DFT results

S solute atom at the [1-10]-axis Σ11 symmetric tilt CSL boundary on the (113) plane of fcc Ir, solute at the Ir site with the most free volume, 1 atom per 0.86 nm² / r²SCAN (remark: this method missed its lab check) / segregation energy from a substitutional site in bulk Ir (negative if bound) -0.48 eV
O segregated to the coincidence interface between Ir(111) and N-terminated wurtzite AlN(000-1), minimum-energy interstitial site, 1 solute atom/0.77 nm², supercell matching 4:3 surface cells, rotation θ = 30°, ε(AlN) = 1%, 1% / r²SCAN (remark: not checked against measurements; an idealized interface, with no sites tried inside the AlN; a lower, rearranged form isn't counted) / segregation energy from a substitutional site in bulk Ir (negative if bound) -2.17 eV
P at the Ir(111)/TaN(0001) coincidence interface with Ta-terminated WC-type TaN, substituting for Ir 1.3 Å from the interface plane, one solute atom per 1.02 nm², matched at 16:13 surface cells, rotated by 13.9°, TaN strained by 2.7% and 2.7% / r²SCAN (remark: not checked against measurements; an idealized interface, with no sites tried inside the TaN) / segregation energy from a substitutional site in bulk Ir (negative if bound) -1.22 eV
Th at the Ir(111)/TiN(111) coincidence interface with Ti-terminated TiN, 1 solute per 1.02 nm², 16:13 surface unit cell match, twist angle 13.9°, TiN strain 0.8% and 0.8% / PBEsol (remark: not checked against measurements; an idealized interface, with no sites tried inside the TiN) / segregation energy from a substitutional site in bulk Ir (negative if bound) (most stable site) -0.71 eV